Relaxed structures from a DFT study of Ge on Se's site in MgZnSe2 (P-4m2)

They can include metastable forms and reference structures, such as a clean host or a free molecule. Learned potentials proposed many of the starting structures, and made any amorphous part.

A periodic cell (GeMg12Se23Zn12, charge -2), relaxed in DD-RSH-CAM:
48
Lattice="-4.0806 -8.1612 -5.8158 4.0806 -8.1612 5.8158 -8.1612 4.0806 5.8158" pbc="T T T"
Zn -5.963 -6.106 -3.025
Zn -2.193 -6.116 -3.009
Zn -2.06 -10.149 -2.903
Se -2.056 -12.196 -1.549
Se -6.148 -8.18 -1.457
Se -1.988 -8.163 -1.464
Se -6.186 -4.053 -1.454
Se -2.002 -4.069 -1.469
Mg -4.085 -4.061 -0.061
Mg -4.034 -12.273 0.028
Mg -0.001 -12.241 0.008
Mg -8.159 -8.161 0.028
Mg -4.064 -8.176 -0.037
Mg -8.221 -4.025 0.026
Mg -0.022 0.002 0.018
Ge 0.011 -14.278 1.398
Se -4.09 -10.203 1.511
Se -0.029 -10.146 1.499
Se -8.163 -6.097 1.503
Se -4.047 -6.107 1.463
Se 0.022 -6.125 1.528
Se 0.007 -2.095 1.504
Se -4.028 -2.048 1.505
Se -8.106 -2.025 1.559
Zn -6.128 -10.215 2.937
Zn -2.042 -10.224 2.931
Zn 1.983 -10.249 2.906
Zn -6.087 -6.102 2.857
Zn -2.034 -6.128 2.911
Zn -6.066 -2.032 2.887
Zn -1.997 -2.019 2.937
Zn 2.049 -6.126 2.97
Se -6.103 -8.115 4.246
Se -6.133 -12.291 4.267
Se -2.055 -8.157 4.328
Se 2.009 -8.211 4.27
Se -6.081 -4.078 4.302
Se -2.017 -4.092 4.328
Se -6.108 -0.011 4.322
Mg -4.121 -8.2 5.826
Mg 0.019 -8.148 5.825
Mg -8.128 -4.065 5.819
Mg -4.06 -4.093 5.828
Mg -8.151 -0.019 5.827
Se -4.125 -6.139 7.311
Se -0.045 -6.139 7.338
Se -4.093 -2.054 7.337
Zn -2.064 -6.144 8.691

A periodic cell (GeMg12Se23Zn12), relaxed in DD-RSH-CAM:
48
Lattice="-4.0806 -8.1612 -5.8158 4.0806 -8.1612 5.8158 -8.1612 4.0806 5.8158" pbc="T T T"
Ge -4.074 -6.056 -3.975
Zn -2.057 -10.083 -2.903
Zn -6.214 -6.094 -2.813
Zn -1.948 -6.061 -2.768
Se -2.13 -12.231 -1.645
Se -6.165 -8.159 -1.416
Se -1.967 -8.162 -1.395
Se -6.195 -4.04 -1.397
Se -1.992 -3.998 -1.365
Mg -4.073 -8.132 0
Mg -4.104 -4.038 0.028
Mg 0.048 -8.345 0.102
Mg -8.185 -8.132 0.072
Mg -8.222 -4.013 0.091
Mg 0.027 -3.898 0.124
Se -0.037 -6.128 1.416
Se -0.005 -10.597 1.473
Se -4.029 -10.21 1.451
Se -8.171 -6.08 1.55
Se -4.076 -6.095 1.503
Se -0.01 -1.662 1.487
Se -8.104 -1.985 1.585
Se -4.087 -2.012 1.558
Zn -6.052 -10.196 2.832
Zn 1.97 -6.13 2.809
Zn -2.04 -10.27 2.913
Zn -6.098 -6.071 2.902
Zn -2.027 -6.122 2.886
Zn -2.036 -1.962 2.925
Zn -6.102 -2.012 3.002
Se -6.034 -8.164 4.231
Se 1.924 -8.171 4.195
Se -6.088 -12.204 4.266
Se -2.024 -8.183 4.261
Se -2.009 -4.06 4.26
Se -6.107 -4.088 4.37
Se -6.137 0.051 4.386
Mg -8.222 -11.966 5.541
Mg -8.175 -8.428 5.487
Mg -4.044 -8.173 5.817
Mg -0.029 -8.161 5.833
Mg -4.026 -4.069 5.804
Mg 0.004 -4.109 5.804
Se -4.088 -6.116 7.304
Se -0.057 -6.123 7.33
Se -4.075 -2.047 7.336
Zn -6.126 -6.204 8.699
Zn -2.072 -6.125 8.732

A periodic cell (GeMg12Se23Zn12, charge +1, net moment 1 μB), relaxed in DD-RSH-CAM:
48
Lattice="-4.0806 -8.1612 -5.8158 4.0806 -8.1612 5.8158 -8.1612 4.0806 5.8158" pbc="T T T"
Ge -4.042 -5.942 -3.799
Zn -6.395 -6.073 -2.915
Se -2.145 -12.239 -1.613
Se -6.107 -8.106 -1.518
Se -6.142 -4.074 -1.47
Se -1.965 -8.169 -1.407
Se -1.974 -4.006 -1.359
Mg -8.131 -8.122 0.019
Mg -4.067 -8.121 -0.002
Mg -4.087 -4.061 0.038
Mg 0.052 -8.297 0.103
Mg -8.161 -4.056 0.073
Mg 0.059 -3.985 0.125
Se -4.065 -10.189 1.461
Se -8.141 -6.105 1.543
Se -4.082 -6.106 1.514
Se -0.023 -6.146 1.47
Se -8.068 -2.01 1.549
Se -4.093 -2.02 1.537
Se 0.01 -1.806 1.543
Se -0.006 -10.502 1.554
Zn -6.089 -10.185 2.847
Zn 2.059 -10.253 2.935
Zn -2.09 -10.227 2.925
Zn -6.092 -6.087 2.926
Zn -2.041 -6.113 2.897
Zn -10.168 -6.032 2.922
Zn -2.065 -1.989 2.918
Zn -6.084 -2.024 3.002
Zn -9.972 -1.986 3.078
Se 1.933 -8.137 4.24
Se -6.086 -12.181 4.315
Se -6.059 -8.178 4.286
Se -2.054 -8.169 4.272
Se -2.045 -4.053 4.262
Se -6.116 -4.092 4.368
Se -6.114 0.04 4.377
Mg -8.211 -8.132 5.505
Mg -4.047 -8.153 5.844
Mg -0.061 -8.176 5.823
Mg -4.047 -4.069 5.811
Mg -0.043 -4.062 5.791
Se -4.108 -6.099 7.331
Se -0.163 -6.105 7.273
Se -4.063 -2.024 7.308
Zn -6.142 -2.038 8.627
Zn -2.116 -6.114 8.772
Mg -4.143 -4.122 11.383

A periodic cell (GeMg12Se23Zn12, charge +2), relaxed in r2SCAN+rVV10 with forces of up to 0.24 eV/Å left:
48
Lattice="-4.0806 -8.1612 -5.8158 4.0806 -8.1612 5.8158 -8.1612 4.0806 5.8158" pbc="T T T"
Ge -4.633 -6.06 -2.681
Zn -1.907 -6.127 -2.488
Se -5.952 -8.02 -1.635
Se -2.072 -12.293 -1.535
Se -5.964 -4.165 -1.525
Se -1.925 -8.276 -1.373
Se -1.884 -3.983 -1.348
Mg -8.047 -8.091 -0.064
Mg -4.017 -8.225 0.069
Mg -8.083 -4.125 0.062
Mg -3.976 -4.016 0.12
Zn -2.279 -14.162 1.549
Se -4.071 -10.304 1.503
Se -4.079 -6.139 1.496
Se -4.143 -1.928 1.53
Se 0.053 -10.312 1.619
Se -8.089 -6.152 1.56
Se 0.03 -6.152 1.578
Se -8.29 -2.069 1.603
Se 0.094 -1.964 1.595
Zn -2.052 -1.94 2.798
Zn -2.05 -10.278 2.869
Zn -6.104 -10.203 2.856
Zn -10.089 -6.12 2.94
Zn -6.051 -6.125 2.942
Zn -2.064 -6.143 2.875
Zn -6.182 -2.043 2.927
Se -2.152 -4 4.108
Se -2.177 -8.239 4.193
Se -5.987 -12.23 4.26
Se -6.085 -8.21 4.289
Se 2.044 -8.111 4.293
Se -6.118 -4.085 4.292
Se -6.047 0.009 4.294
Mg -8.087 3.755 5.545
Mg -0.128 -8.252 5.623
Mg -8.161 -7.935 5.62
Mg -0.162 -3.975 5.596
Mg -4.068 -4.061 5.777
Mg -4.097 -8.187 5.886
Mg -8.039 -4.14 5.94
Mg -7.983 0.004 5.952
Se -0.459 -6.108 6.948
Se -4.124 -6.09 7.333
Se -4.018 -2.001 7.272
Zn -6.041 -2.039 8.642
Zn -6.061 -6.134 8.777
Zn -2.134 -6.138 8.761

A periodic cell (GeMg12Se23Zn12, charge +3, net moment 1 μB), relaxed in r2SCAN+rVV10:
48
Lattice="-4.0806 -8.1612 -5.8158 4.0806 -8.1612 5.8158 -8.1612 4.0806 5.8158" pbc="T T T"
Zn -6.57 -6.116 -2.892
Se -6.123 -8.113 -1.621
Se -6.099 -4.138 -1.609
Se -2.075 -12.345 -1.359
Se -2.025 -8.179 -1.435
Se -2.012 -4.122 -1.423
Mg -4.15 -8.115 -0.007
Mg -8.074 -4.132 0.015
Mg -4.13 -4.126 0.003
Mg 0.052 -8.188 0.085
Mg 0.054 -4.122 0.12
Ge -1.324 -14.194 0.352
Se -4.09 -10.174 1.475
Se -8.092 -6.172 1.542
Se -4.047 -6.12 1.513
Se -4.083 -2.094 1.522
Se -8.092 -2.038 1.477
Se -0.037 -10.271 1.578
Se 0.008 -6.166 1.598
Se 0.036 -2.068 1.652
Zn -10.1 -5.903 2.8
Zn -6.092 -10.189 2.856
Zn -2.138 -10.232 2.912
Zn -6.033 -6.088 2.905
Zn -2.054 -6.137 2.94
Zn -6.081 -2.057 2.924
Zn -2.102 -2.05 2.936
Zn -9.615 -2.076 3.278
Se -5.942 -8.164 4.214
Se -5.985 -12.212 4.259
Se -2.013 -8.2 4.252
Se -6.161 -4.084 4.294
Se -2.094 -4.087 4.271
Se -6.153 -0.037 4.334
Se 2.081 -7.881 4.599
Mg -7.966 -7.849 5.532
Mg -7.966 3.669 5.617
Mg -3.988 -8.11 5.827
Mg -4.122 -4.043 5.791
Mg -4.068 -0.017 5.782
Mg -0.127 -8.218 5.894
Mg -0.168 -4.054 5.862
Se -0.331 -6.131 7.312
Se -4.122 -6.065 7.368
Se -4.053 -2.029 7.351
Zn -6.129 -6.563 8.484
Zn -6.084 -1.996 8.632
Zn -2.193 -6.157 8.856
